DFT (PBEsol) predicts that Pbcn-phase Hf0.5Zr0.5O2 with Al and Ta substituting 6.25% and 6.25% of the cations, respectively (epitaxially strained to the (001) plane of the polar phase at 0% biaxial strain, in its own lowest-energy orientation, single Hf14Zr14Al2Ta2O64 SQS) (remark: not checked against measurements) has a shortest pseudocubic lattice parameter of 4.996 Å, an intermediate pseudocubic lattice parameter of 5.243 Å and a length of the longest pseudocubic cell edge of 5.559 Å.